[r²SCAN] beta-Ga2O3 in C2/m, Ca on Ga's site next to a vacancy of O, on the Ga site with 6 O neighbours at a mean 2.00 Å and the O site with 3 Ga neighbours at a mean 1.87 Å, net spin 1 μB at charge 0 and 0 μB at charge -1, in a metastable form at charge 0 (remark: one charge is never the lowest (negative U); such energies were too low in their lab check): classical (Franck-Condon) emission energy for radiative electron capture at charge 0 = 0.28 eV, vertical photoionisation energy for electron release from charge state -1 = 2.76 eV
[PBEsol ΔSCF on r2SCAN+rVV10 geometries] adsorbate-free Co (0001) facet, F atom (bonded to 3 Co of the surface) of reacted CF2 (split into CF (on Co) and F (on Co)), coverage 1.19 × 10¹⁴ cm⁻² (remark: its lab check passed, but had no case like this; other products may be lower): binding energy of the F 1s photoemission line (zero at the Fermi level, calibrated using one measured line) = 683.84 eV
[rev-vdW-DF2] bare GaN(10-10), band of the Ga-Cl stretch of Cl bonded to Ga (one mode per cell) at the reacting site after the step MoO2Cl2 → MoO2Cl* + Cl*, 1.0 nm² cell (remark: the product may have lower forms): average length of the bonds undergoing the stretching vibration = 2.168 Å
[harmonic transition-state theory on r2SCAN+rVV10//rev-vdW-DF2] splitting of surface-bound HCOOH into surface-bound COOH and H on the rhodium (211) surface already carrying 1.7 cyclopentadienyl ligands per square nanometer, simulation cell of 1.78 nm² in the surface plane (remark: the same calculation in rev-vdW-DF2 missed its lab check on clean surfaces' barriers; the barrier may be too high, as the path starts above the reactants' lowest state; the layer rearranges into a higher form than its reference, and a lower one may exist; the search may have missed a lower arrangement of the layer; any barrier to entering the layer is left out; the saddle is mainly another motion than the bond's breaking; the slab's lower magnetic state isn't used): log10 of the unblocked reaction probability per gas-surface encounter at 300 °C (no blocking by the layer) = 0.0
[RPBE on r2SCAN geometries] substitutional Pd on the Zr site in amorphous ZrB2, site average (remark: not checked against measurements; a learned potential made the glass; some hops end in hardly any well; sites were chosen for an easy hop of the host's atom): activation barrier for a jump into an adjacent vacant Zr site = 0.71 eV
[LAK on r2SCAN geometries] amorphous oxide with a metal composition of In:Ga:Zn = 1:1:4, O atom (bonded to 3 In and 1 Ga; to 2 In and 1 Ga without the defect; 2.43 Å from the defect) at an O vacancy (charge +2; the missing O was bonded to 1 Ga and 3 Zn; nearest metals Ga at 1.8 Å, Zn at 2.0 Å, Zn at 2.3 Å, Zn at 2.5 Å and Ga at 2.9 Å) (remark: such values missed their lab check; a learned potential made the glass): ¹⁷O quadrupolar coupling constant C_Q = -4.36 MHz
[r²SCAN] amorphous ternary oxide containing gallium and zinc in a mole ratio of 2 to 1, Zn atom (bonded to 4 O; 2.81 Å from the defect) at an O vacancy holding two H (charge +2; as one H on metal and a hydroxyl; the missing O was bonded to 2 Ga and 2 Zn; nearest metals Ga at 1.7 Å, Ga at 2.3 Å, Zn at 2.4 Å, Zn at 2.5 Å and Ga at 3.5 Å) (remark: not checked against measurements; a learned potential made the glass; without the cell's charged background, about 0.2 eV higher per unit of positive charge; with the core hole its sign may differ): Zn 1s binding energy shift in the initial-state approximation, relative to the Zn mean in the pristine film = -0.26 eV, Zn 1s binding energy shift without final-state effects, relative to the same atom in the absence of the defect = 0.28 eV
[r2SCAN on HSE06 geometries] ZrHfO4 in Pc, Al–Ti defect pair (Al_Zr–Ti_Hf), polar orthorhombic phase, Hf and Zr in alternate (001) planes, charge 0, spin 1/2, about C1 symmetry, nucleus: Ti with 7 O at 1.89 to 2.60 Å, part of the defect, 3.21 Å from the atom with the most spin (remark: a lower, rearranged state exists): spin density integrated over the atom's Voronoi cell = -0.004 electrons